Computed values

MACE-MPA-0 (machine-learned potential) predicts that a neutral As-on-B antisite (site 2 of 2) in Ga4B2As5Sb (space group P3m1) (36-atom cell, from the pure elements) has a formation energy E_f of -0.78 eV. DFT-HSE06 predicts that AuSbTe (space group C2/m) (remark: doubtful: it relaxed to a cell whose proportions differ from the given one's by over 8%) has a V/N of 28.4 Å3/atom. rev-vdW-DF2 predicts that CaCu6Si2 (space group P4/mmm) has a DOS within ~0.4 eV of EF of 0.292 states/eV per atom. PET-OMAD-S (machine-learned potential) predicts that Cd6MgS6Se2Zn (space group Fmm2) has a bulk modulus K of 59 GPa.